Calculations on a Si atom (bonded to 3 O at 1.58 to 1.59 Å and 1 F at 1.69 Å; bonded to the added F; 2.6 Å into the amorphous SiO2 from the interface at the Si face (0001) of 4H-SiC) at an O vacancy with added F (charge +1; 0.9 Å into the amorphous SiO2 from the interface at the Si face (0001) of 4H-SiC) in a stack of SiO₂/4H-SiC stack with (0001) and (000-1) interfaces with HSE06 ΔSCF (remark: atoms' shifts narrowly missed their lab check; one small model of the interface; the frozen core made Si's shifts 12% too large in test molecules) yield a Si 2p BE shift vs. the same atom without the defect of 1.85 eV.
Calculations on a Si atom (bonded to 1 H at 1.47 Å, 2 O at 1.64 to 1.68 Å and 1 N at 1.76 Å; bonded to the added H; 1.7 Å into the amorphous Si4O5N2 from the interface) at an O vacancy with added H (charge 0; spin moment 1 μB; 0.3 Å into the amorphous Si4O5N2 from the interface) in a stack of Si4O5N2 on Si(001) with HSE06 ΔSCF (remark: atoms' shifts narrowly missed their lab check; one small model of the interface; the mean of any spin-split line; the frozen core made Si's shifts 12% too large in test molecules) yield a Si 2p BE shift vs. the same atom without the defect of -0.63 eV.
Calculations on As on Si's site next to Cl on C's site in 4H-SiC (P63mc) (4H polytype, charge 0, on the Si site with 4 C at 1.89 to 1.90 Å and the C site with 4 Si at 1.88 to 1.90 Å, atom: Si with 3 C at 1.85 Å and 3 Si at 2.48 to 2.50 Å, 2.6 Å from the defect) with HSE06 ΔSCF on r2SCAN geometries (remark: such values missed their lab check; the frozen core may make Si's shifts 10 to 20% too large) yield a ΔEB(Si 2p) relative to the same site in the perfect lattice of -1.19 eV and a Si 2p core-level binding energy shift relative to the average over Si sites in the perfect crystal of -1.21 eV.
With PBEsol ΔSCF on HSE06 geometries, we obtain for a Si atom (bonded to 2 Si at 2.35 Å and 1 Ge at 2.55 Å; 2.0 Å from the defect's centre; 7.9 Å into the Si0.75Ge0.25 from the interface) at a Si vacancy (charge 0; 8.9 Å into the Si0.75Ge0.25 from the interface) in a stack of SiO₂ on strained Si₀.₇₅Ge₀.₂₅(001) lattice-matched in plane to Si (remark: atoms' shifts narrowly missed their lab check; one small model of the interface; the alloy is an ordered stand-in; the frozen core made Si's shifts 12% too large in test molecules; not converged with the cell's size) a Si 2p BE shift vs. the same atom without the defect of -0.11 eV and a Si 2p core-level shift in the initial-state approximation, with respect to the same atom in the absence of the defect of 0.34 eV.
Calculations on a Si atom (bonded to 4 O at 1.57 to 1.75 Å; 2.6 Å from the defect's centre; 1.1 Å into the amorphous SiO2 from the interface) at an O vacancy (charge +2; 1.9 Å into the amorphous SiO2 from the interface) in a stack of interface model of monoclinic HfO₂(001) on a-SiO₂ with HSE06 ΔSCF (remark: atoms' shifts narrowly missed their lab check; one small model of the interface; includes a wider rearrangement of the stack; the frozen core made Si's shifts 12% too large in test molecules) yield a Si 2p binding energy shift relative to the average inside the defect-free amorphous SiO₂ of 0.84 eV.
Calculations on a Si atom (bonded to 1 F at 1.57 Å and 3 O at 1.61 to 1.64 Å; bonded to the added F; 5.8 Å into the amorphous SiO2 from the other interface) at an O vacancy with added 2 F (charge 0; 5.3 Å into the amorphous SiO2 from the interface) in a stack of SiO₂ on InGaZnO₄ (both amorphous, model 2) with HSE06 ΔSCF (remark: atoms' shifts narrowly missed their lab check; one small model of the interface; the frozen core made Si's shifts 12% too large in test molecules) yield a Si 2p binding energy shift relative to the average inside the defect-free amorphous SiO₂ of 0.39 eV.
Calculations on a Si atom (bonded to 3 O at 1.61 to 1.62 Å and 1 B at 2.09 Å; bonded to the added B; 0.3 Å into the Si from the interface) at a Si dangling bond (backed by three Si, a model of the Pb1 centre) with B in place of the Si (charge 0; 1.1 Å into the Si from the interface) in a stack of SiO₂/Si(001) with PBEsol ΔSCF on HSE06 geometries (remark: atoms' shifts narrowly missed their lab check; one small model of the interface; the frozen core made Si's shifts 12% too large in test molecules) yield a Si 2p BE shift vs. the same atom without the defect of -0.17 eV, a Si 2p core-level shift in the initial-state approximation, with respect to the same atom in the absence of the defect of -0.18 eV and a final-state relaxation contribution to the Si 2p BE shift vs. the same atom with no defect of 0.01 eV.
Calculations on a Si atom (bonded to 3 N at 1.75 to 1.79 Å and 1 Si at 2.42 Å; 1.5 Å from the defect's centre; 0.5 Å into the amorphous Si3N4 from the interface) at an O vacancy (charge -1; spin moment 1 μB; 0.3 Å into the amorphous Si3N4 from the interface) in a stack of SiO₂/Si₃N₄ interface with HSE06 ΔSCF (remark: atoms' shifts narrowly missed their lab check; one small model of the interface; the mean of any spin-split line; the carrier is trapped on other atoms nearby; the frozen core made Si's shifts 12% too large in test molecules) yield a Si 2p BE shift vs. the same atom without the defect of -1.09 eV.